* Be<sub>2</sub>Zn<sub>6</sub>S<sub>6</sub>TeSe (Pm, no. 6): SevenNet-l3i5 (machine-learned potential) Voigt–Reuss–Hill shear modulus 27.05 GPa, E<sub>Hill</sub> 71.52 GPa, highest zone-center phonon frequency of the computed cell 478.0 cm⁻¹, formation energy referenced to the R3m phases of BeZn<sub>3</sub>S<sub>3</sub>Se and BeZn<sub>3</sub>S<sub>3</sub>Te 2.231 meV/atom, Poisson's ratio (Hill) 0.322, v<sub>L</sub> (polycrystal) 5.004 km/s
* AlInS<sub>3</sub> (R3c, no. 161): MACE-MPA-0 (machine-learned potential) Voigt–Reuss–Hill shear modulus 31.62 GPa, E<sub>Hill</sub> 83.90 GPa, highest zone-center phonon frequency of the computed cell 329.4 cm⁻¹, formation energy referenced to the R-3c phases of Al<sub>2</sub>S<sub>3</sub> and In<sub>2</sub>S<sub>3</sub> 28.93 meV/atom, Poisson's ratio (Hill) 0.327, v<sub>L</sub> (polycrystal) 5.553 km/s
* Y<sub>2</sub>Ni<sub>2</sub>SiTe (R3m, no. 160): PET-OMat-S+D3(BJ) (machine-learned potential) Voigt–Reuss–Hill shear modulus 54.84 GPa, E<sub>Hill</sub> 139.2 GPa, C<sub>11</sub> 170.8 GPa, C<sub>12</sub> 60.70 GPa, C<sub>13</sub> 72.73 GPa, C<sub>33</sub> 149.1 GPa
* Fe2CoNiB4 (Pm): SevenNet-l3i5 (machine-learned potential) Voigt–Reuss–Hill shear modulus 85.91 GPa, E<sub>Hill</sub> 229.3 GPa, Poisson's ratio (Hill) 0.335